First-principles data

## C10H5FO3 (No. 2)
r²SCAN+rVV10 results
C 2p PDOS per atom integrated over occupied states: 2.5
mean energy of the filled carbon 2p states measured from the valence band edge: -4.95 eV
H 1s PDOS per atom integrated over occupied states: 0.7
mean energy of the filled hydrogen 1s states measured from the valence band edge: -5.72 eV
O 2p PDOS per atom integrated over occupied states: 4.4
mean energy of the filled oxygen 2p states measured from the valence band edge: -3.89 eV